Calculations on O on N's site with added H near the interface of Si3N4 on the polar faces of GaN (3.9 Å into the GaN from interface 1, the Ga face, (0001), of GaN against Si3N4) with TASK (remark: one site in one model; shallow levels aren't counted) yield a stable charge state at the VBM of GaN of 2 e and a thermodynamically stable charge state at E_F = E_CBM in GaN of 0.00 e. With HISS, we obtain for an N vacancy with added H near the interface of SiO2 on the polar faces of GaN (1.3 Å into the GaN from interface 1, the Ga face, (0001), of GaN against SiO2) (remark: one site in one model; shallow levels aren't counted; the passivant doesn't stay bonded at the defect; includes a wider rearrangement of the stack; its depth differs with its charge) a stable charge state at the VBM of GaN of 4 e and a thermodynamically stable charge state at E_F = E_CBM in GaN of 0.00 e. Calculations on V_Ga near the interface of Al2SiO5 with the (0001) face of GaN (6.1 Å into the GaN from interface 1, the Ga face, (0001), of GaN against Al2SiO5, at a site bonded to 4 N) with DFT-r2SCAN (remark: one site in one model; shallow levels aren't counted; the defect moves or rebonds away from this site) yield a stable charge state at the VBM of GaN of 3 e and a thermodynamically stable charge state at E_F = E_CBM in GaN of -3 e.